crystal	space group	case	theory	remark	result
H_i near the a-HfO<sub>2</sub>/a-Al<sub>2</sub>O<sub>3</sub> interface	-	2.3 Å into the amorphous HfO2 from interface 2, bonded to 1 O at charge +1, bonded to 2 Hf at charge -1	HSE06	one site in one model; the H stays a proton, with its electrons on the stack's own atoms; its depth differs with its charge; this method missed its lab check	Hubbard U of the defect level, U_eff, with q = 0 as the middle charge state -2.57 eV
fluorite-type NbH2	Fm-3m	r2SCAN structure	PBEsol + Boltzmann transport with a constant relaxation time	the same calculation in r2SCAN missed its lab check on Hall coefficients for a constant mean free path	ordinary R<sub>H</sub> at 295 K (low-field limit, negative if electron-like) -1.57 ×10⁻¹⁰ m³/C